aqueous half-reaction [Ru(CH3N5)(OH)(H2O)4]²⁺ + e⁻ ⇌ [Ru(CH2N5)(H2O)5]⁺, ligand, in any protonation state: 5-aminotetrazolate by ωB97M-V/SMD//B3LYP-D4 with 12 explicit outer waters (remark: the method's mean absolute error on like measurements is 0.19 V) → standard potential E° vs. SHE 0.13 V
clean (111) surface of Ag, reaction MoO2Cl2 → MoO2Cl* + Cl* (dissociative adsorption), periodic surface cell, 1.15 nm² by RPBE//r2SCAN+rVV10 (remark: not checked against measurements) → reactant adsorption energy (negative if bound) 0.71 eV, reaction energy relative to the separated reactants 0.71 eV
amorphous indium-gallium oxide (3:1 In:Ga), In atom (bonded to 5 O at 2.12 to 2.34 Å), defect-free, melt-quenched sample 3 by r2SCAN (remark: such values missed their lab check, which had only other elements; a learned potential made the glass) → ¹¹⁵In NMR quadrupolar coupling parameter C_Q -177 MHz, η (EFG) 0.29
BiI3-type vanadium(III) bromide by optB88-vdW//rev-vdW-DF2 (remark: not checked against measurements; open d shells are described poorly without a U) → E_f (from solid V and Br₂ gas) -1.22 eV atom⁻¹
ScSi [Cmcm], (110) surface, outer planes as cut: Sc/Sc/Si/Si at depths of 0.0/1.0/2.1/2.7 Å, axes: 4.0 × 9.9 × 3.7 Å by rev-vdW-DF2 (remark: not checked against measurements) → γ_surf (at mid-range chemical potentials) 2.41 J m⁻², γ_surf (Si-poor limit) 1.96 J m⁻², γ_surf (Si-rich limit) 2.87 J m⁻²
OH-terminated m-HfO2(-111) (terminal OH: 2.3 nm⁻², bridging OH: 2.3 nm⁻²), C atom (bonded to H and 2 C; one of 2 alike) of intact adsorbed pyrrole, θ = 0.76 nm⁻² by r2SCAN ΔSCF on r2SCAN+rVV10 geometries (remark: its lab check passed, but had no case like this) → C 1s core-level binding energy (CLBE, from the surface's pre-adsorption vacuum level, aligned to one measured peak) 289.36 eV
InP (F-43m) at a substitutional Se doping level of 7.3×10²⁰ cm⁻³ (P-site dopant fraction x = 3.7%), regular array of uncharged dopant atoms, r2SCAN+rVV10-optimized cell of the undoped host, spin-orbit effects omitted by HSE06 on r2SCAN geometries (remark: not checked against measurements) → n/N_D 1, calculated energy gap of the pure host crystal 1.401 eV
Ru(0001)-(2×2)-O (0.25 ML, hcp sites) after adsorption of 11.9 Cl/nm², 1.01 nm^2 surface supercell by r2SCAN+rVV10 (remark: a rebuilt layer, which a real surface needn't reach) → mean Bader charge of added Cl bonded to 1 Ru -0.41 e, average Cl-Ru distance for added Cl with 1 bonded Ru neighbors 2.284 Å
elementary step Al(C2H5)2Cl* → Al(C2H5)Cl* + C2H5* on CoAl(110) with mixed Al/Co termination by harmonic transition-state theory on r2SCAN+rVV10//rev-vdW-DF2 (remark: the same calculation in rev-vdW-DF2 missed its lab check on barriers; the slab's lower magnetic state isn't used) → log10 k_fwd (s⁻¹) at 200 °C 11.8, log10 k_fwd (s⁻¹) at 300 °C 11.9, log10 k_fwd (s⁻¹) at 400 °C 12.0, lg(k_rev/s⁻¹) at 300 °C, site-normalised, unit coverages 5.3, log10 of the fraction of gas-phase collisions with the surface that lead to reaction at 300 °C 0.0
rhombohedral antimony tritelluride [#166], point defect B_i by HSE06 → d_min(B–Te), q = +3 2.26 Å, d_min(B–Te), q = +1 2.29 Å
IGZO [#10], O_i–Mg_Zn pair, Ga and Zn ordered in rows, charge +1, spin 1/2, about Cs symmetry, nucleus: Ga with 5 O at 1.87 to 2.14 Å, 4.49 Å from the atom with the most spin, mean of 2 alike by HSE06 (remark: the isotropic part lacks core polarization) → ⁶⁹Ga isotropic hyperfine coupling -5.62 MHz, ⁶⁹Ga anisotropic hyperfine parameter b (A∥ = a + 2b) 0.38 MHz
gaseous GeMe3(StBu), name: (tert-butanethiolato)trimethylgermane by r2SCAN-D4//ωB97X-D3(BJ) (remark: not checked against measurements) → ionization energy without geometry relaxation 7.98 eV, adiabatic ionization potential 7.77 eV